Computed values

According to PBEsol, RhAl3 [#194] has a lowest q = 0 optical phonon frequency ν_opt (minus sign if imaginary) of 87.14 cm-1.
At the HSE03 level, PtRh2Cd [#65] shows a lowest q = 0 optical phonon frequency ν_opt (minus sign if imaginary) of 70.21 cm-1.
According to PBEsol, CdHgZn2Se4 [#8] ([100] axis strained by +2%, remaining dimensions unchanged) has a lowest q = 0 optical phonon frequency ν_opt (minus sign if imaginary) of 26.26 cm-1.
At the r2SCAN level, Sc3GeSe2 [Immm] (-3% uniaxial strain along [100]) shows a lowest q = 0 optical phonon frequency ν_opt (minus sign if imaginary) of 111.4 cm-1.
At the HSE06 level, V6WPt [#139] shows a lowest q = 0 optical phonon frequency ν_opt (minus sign if imaginary) of 128.4 cm-1.
At the MACE-MPA-0 (machine-learned potential) level, Sc2NiAl8 [#123] shows a lowest q = 0 optical phonon frequency ν_opt (minus sign if imaginary) of 122.8 cm-1.
According to r2SCAN, V2Ni2PtPd [#25] (biaxially strained by -1.5% in the (100) plane) has a lowest q = 0 optical phonon frequency ν_opt (minus sign if imaginary) of 78.75 cm-1.
According to PBEsol, hexagonal Fe3Sn (biaxially strained by -1.2% in the (0001) plane) has a lowest q = 0 optical phonon frequency ν_opt (minus sign if imaginary) of 109.6 cm-1.
At the SevenNet-0 (machine-learned potential) level, MgBeGeSiAs4 [I-4] shows a lowest q = 0 optical phonon frequency ν_opt (minus sign if imaginary) of 81.96 cm-1.
According to r2SCAN, GaHBr [#12] has a lowest q = 0 optical phonon frequency ν_opt (minus sign if imaginary) of -126.7 cm-1, a mean clamped-ion dielectric constant of 3.840 and a n_avg (long-wavelength limit, mean over directions) of 1.960.
At the PBEsol0 level, zinc(II) oxide [#216] (uniaxial strain ε = -2.4% along [001]) shows a lowest q = 0 optical phonon frequency ν_opt (minus sign if imaginary) of 397.9 cm-1.
At the rVV10 level, GeBi2STe3 [#160] shows a lowest q = 0 optical phonon frequency ν_opt (minus sign if imaginary) of 30.69 cm-1.